DFT results

When Sc3Ru3Ge2Si (P-62m) is calculated with r2SCAN meta-GGA, the formation energy per atom is -0.96 eV per atom.
We ran r2SCAN meta-GGA on monoclinic Rb3GaO3 (C2/m, monoclinic) and found that its bulk modulus K is 40 GPa.
When monoclinic C6H6AgNO2 (P21/c, monoclinic) is calculated with r²SCAN+rVV10 shifted to the HSE06 gap, the threshold energy for direct absorption of 1 per micrometer is 4.49 eV, the calculated excess of the optical onset over the energy gap is 0.07 eV, the threshold energy for direct absorption of 10 per micrometer is 4.57 eV, the optical absorption coefficient for vertical transitions at a wavelength of 589 nm is 0.00 per μm and the theoretical maximum power conversion efficiency of a 0.5 μm thick solar cell from direct absorption is 0.0 %.
We ran r²SCAN+rVV10 on triclinic TaMo4S10 (P1, triclinic) and found that its cell volume per atom is 18.1 Å^3/atom.
When tetragonal CrFe4Rh5 (P4/mmm, tetragonal) is calculated with r2SCAN meta-GGA, the Cr 3d partial density of states at the Fermi level per eV per Cr atom is 0.92, the Fe 3d partial density of states at the Fermi level per eV per Fe atom is 1.00 and the Rh 4d partial density of states at the Fermi level per eV per Rh atom is 0.28.
We ran HSE06 hybrid DFT on CaV2(P2O7)2 (P-1) and found that its calculated band gap is 3.14 eV.
When monoclinic KPb2LaBr8 (P2/m, monoclinic) is calculated with r²SCAN+rVV10, the electric field gradient Vzz at La is 2.88 ×10²¹ V/m², the quadrupole asymmetry parameter for lanthanum is 0.30, the magnitude of CQ(La) is 14.4 MHz and the highest ν_NQR(La) is 3.05 MHz.
When La3YCu4 (P4/mmm) is calculated with r2SCAN meta-GGA, the mean Bader charge on lanthanum atoms is 1.19 e, the mean Bader charge on yttrium atoms is 1.52 e and the mean Bader charge on copper atoms is -1.27 e.
When BaLaPd2P2 (P-3m1) is calculated with r2SCAN meta-GGA, the bulk modulus K is 88 GPa.
We ran r2SCAN meta-GGA on tetragonal BaNi2P4 and found that its L* (CIELAB colour) is 70, its a* value is 0.00, its b* is 3 and its C* value in CIELAB color space is 3.
We ran r2SCAN meta-GGA on monoclinic Ca8PdIn2 (C2/m, monoclinic) and found that its magnitude of CQ(In) is 150 MHz and its highest ν_NQR(In) is 24.8 MHz.
When Cu2InGaSe4 (I-42m) is calculated with r2SCAN meta-GGA, the conduction-band density-of-states effective mass is 0.039 m0, the effective density of states at the conduction band edge at room temperature is 2e+17 per cm³, the ΔE to next CB is 1.79 eV, the hole effective mass is 0.65 m0, the hole density-of-states effective mass is 1.4 m0 and the Nv at room temperature is 4.3e+19 per cm³.
We ran r2SCAN meta-GGA on orthorhombic Sr2Ir2ZnGa (Ibam, orthorhombic) and found that its L* (CIELAB colour) is 80, its a* value is -1, its b* is -2 and its C* value in CIELAB color space is 3.
We ran r2SCAN meta-GGA on trigonal BaMgPd2Zn2 (P-3m1, trigonal) and found that its ρλ along the worst axis is 25.9 ×10⁻¹⁶ Ω m².
We ran r2SCAN meta-GGA on cubic LuRh3B (Pm-3m, cubic) and found that its first-neighbor distance r(Rh–B) is 2.07 Å and its first-neighbor distance r(Lu–Rh) is 2.93 Å.
When monoclinic Ni2FeTe2 (P21/m, monoclinic) is calculated with r2SCAN meta-GGA, the first-neighbor distance r(Ni–Te) is 2.51 Å, the nearest-neighbour Fe–Fe distance is 2.57 Å and the first-neighbor distance r(Ni–Fe) is 2.58 Å.
When tetragonal Sr2IrZn3Sn4 (P-4m2, tetragonal) is calculated with r2SCAN meta-GGA, the imaginary dielectric function ε2 (interband only) at 0.5 eV is 68, the imaginary dielectric function ε2 (interband only) at 0.75 eV is 36, the imaginary dielectric function ε2 (interband only) at 1 eV is 35, the imaginary dielectric function ε2 (interband only) at 1.25 eV is 20, the imaginary dielectric function ε2 (interband only) at 1.5 eV is 13 and the imaginary dielectric function ε2 (interband only) at 2 eV is 18.
We ran r2SCAN meta-GGA on tetragonal BaRh2Si2 (I4/mmm, tetragonal) and found that its real part of the dielectric constant at a wavelength of 633 nm is -1.5 and its imaginary part of the dielectric function at 633 nm is 13.
We ran r²SCAN+rVV10 on NiAgSb6 (C2/m) and found that its ρλ along the worst axis is 23.4 ×10⁻¹⁶ Ω m².
When orthorhombic CaLa (Pmmn, orthorhombic) is calculated with r2SCAN meta-GGA, the mean Bader charge on calcium atoms is 0.92 e and the mean Bader charge on lanthanum atoms is -0.92 e.
We ran r2SCAN meta-GGA on rhombohedral ordered Cd0.8Zn0.2S (R3m, rhombohedral) and found that its mean Bader charge on cadmium atoms is 0.93 e, its mean Bader charge on zinc atoms is 0.98 e and its mean Bader charge on sulfur atoms is -0.94 e.
When CuRhF5 (C2/c) is calculated with r²SCAN+U+rVV10, the mean Bader charge on copper atoms is 1.42 e, the mean Bader charge on rhodium atoms is 1.67 e and the mean Bader charge on fluorine atoms is -0.62 e.
When triclinic Li2PbMoCl8 (P-1, triclinic) is calculated with r²SCAN+U+rVV10, the energy above the convex hull is 51 meV per atom, the ρ_calc is 3.38 g/cc and the ΔHf (incl. SOC) is -1.413 eV per atom.
When tetragonal SrRhGa4Ge2 (P4/mmm, tetragonal) is calculated with r2SCAN meta-GGA, the imaginary dielectric function ε2 (interband only) at 0.5 eV is 63, the imaginary dielectric function ε2 (interband only) at 0.75 eV is 41, the imaginary dielectric function ε2 (interband only) at 1 eV is 32, the imaginary dielectric function ε2 (interband only) at 1.25 eV is 30, the imaginary dielectric function ε2 (interband only) at 1.5 eV is 26 and the imaginary dielectric function ε2 (interband only) at 2 eV is 22.